DFT results

The etch step H2O2(g) → H2O (near the surface, with no covalent bond to it) + O (on a further Si and a further Si), with the surface's Si-Si parted (the first reaction of H2O2 near the Si-Ge back bond of (*Ge)2(*SiH)SiH; Ge in place of two of the site's Si neighbours) on (2×1)-reconstructed Si(100) carrying one H on every dimer atom (1.18 nm² surface cell) was studied in r2SCAN+rVV10, where its zero-point correction to the activation barrier (from the adsorbed state) equals -0.05 eV, its zero-point correction to the transition-state energy (relative to the separated reactants) equals -0.01 eV, its zero-point correction to the adsorption energy before reaction equals 0.04 eV and its zero-point correction to the reaction energy (from the separated reactants to the product) equals 0.03 eV.
Within RPBE//rev-vdW-DF2, chain-C6(ad) → CCCC(ad) + C2(ad) on the Si termination of Mo$_{3}$Si(110) (chain-C6: a chain of bare carbon atoms) (remark: not checked against measurements) is found to have a reaction energy (each species adsorbed separately) of 0.08 eV.
antifluorite dirhodium phosphide was studied in PBEsol + Boltzmann transport (remark: the same calculation in r2SCAN missed its lab check), where its phonon-limited resistivity at 295 K equals 3.80 μΩ cm, its phonon-limited resistivity at 373 K equals 4.96 μΩ cm and its phonon-limited resistivity at 673 K equals 9.30 μΩ cm.
The reaction Zr* + 4 F* + SiBr4(g) → Zr vacancy + ZrF3Br(g) + SiFBr3(g) at a top Zr atom (originally bonded to 6 F) on β-ZrF4(-111) (1.80 nm² cell) was studied in ωB97M-V//r2SCAN+rVV10 (remark: r2SCAN+rVV10 missed its lab check on which materials etch), where its overall reaction energy per atom removed equals 2.42 eV.